Calculated properties

Calculations on a C atom (in C12H33N4Zr; bonded to 3 H and N; C-N 1.44 Å; one of 3 alike) of reacted Zr(NEtMe)4 (turned into C12H33N4Zr (with H from the slab, on O)) on β-Si3N4 (0001) facet functionalized with OH at 6.0/nm² and NH at 6.0/nm² (surface coverage 0.67 nm⁻²) with PBEsol ΔSCF on r2SCAN+rVV10 geometries (remark: its lab check passed, but had no case like this; the surface is metastable, as it has a lower form; other products may be lower) yield a binding energy E_b of the carbon 1s level with respect to the vacuum level of the surface without adsorbates (calibrated to one measured line) of 290.65 eV. Calculations on a C atom (in C2H6ClSi; bonded to 3 H and Si; one of 2 alike) of reacted SiMe2Cl2 (split into C2H6ClSi (on Hf and O) and Cl (on Hf)) on hydroxyl-covered monoclinic HfO2(-111) with OH densities of 2.3 nm⁻² (terminal) and 2.3 nm⁻² (bridging) (surface coverage 0.76 nm⁻²) with r2SCAN ΔSCF on r2SCAN+rVV10 geometries (remark: its lab check passed, but had no case like this; other products may be lower) yield a binding energy E_b of the carbon 1s level with respect to the vacuum level of the surface without adsorbates (calibrated to one measured line) of 289.17 eV.